When SiH2CH3 adsorbed on the CH2CHCH2-precovered (3.4 nm⁻²), Co/Si-terminated CoSi(100) surface (in-plane cell area 1.17 nm²) is calculated with rev-vdW-DF2 (remark: the layer rearranges into a higher form than its reference, and a lower one may exist), the shortest Si(adsorbate)–Si(surface) bond length is 2.31 Å, the minimum adsorbate–surface Si–Co distance is 2.37 Å, the minimum adsorbate–surface H–Co distance is 1.60 Å, the r(C–H) within the adsorbate is 1.10 Å, the r(C–Si) within the adsorbate is 1.88 Å and the maximum Si–H bond distance in the adsorbate is 1.66 Å.

When SiBrCH3 adsorbed on Mo/Si-terminated tetragonal MoSi2(110) is calculated with rev-vdW-DF2 (remark: some starts fell apart, so it may be short-lived), the shortest Si(adsorbate)–Si(surface) bond length is 2.33 Å, the minimum adsorbate–surface Si–Mo distance is 2.51 Å, the minimum adsorbate–surface Br–Mo distance is 2.79 Å, the r(C–H) within the adsorbate is 1.10 Å, the r(C–Si) within the adsorbate is 1.89 Å and the r(Si–Br) within the adsorbate is 2.52 Å.

When SiHCl2 on Si-terminated tetragonal WSi2(112) with 6.4 preadsorbed Br atoms per nm² (in-plane cell area 1.24 nm²) is calculated with rev-vdW-DF2 (remark: the surface itself rearranges; the layer rearranges into a higher form than its reference, and a lower one may exist; the layer has a lower arrangement that the search missed), the shortest Si(adsorbate)–Si(surface) bond length is 2.36 Å, the maximum Cl–Si bond distance in the adsorbate is 2.07 Å and the r(Si–H) within the adsorbate is 1.49 Å.

When SiCl2I* on NiSi(010) (Ni/Si termination, cell with b < a < c) is calculated with rev-vdW-DF2, the shortest Si(adsorbate)–Si(surface) bond length is 2.34 Å, the minimum adsorbate–surface I–Ni distance is 2.68 Å, the maximum Cl–Si bond distance in the adsorbate is 2.08 Å and the r(Si–I) within the adsorbate is 2.55 Å.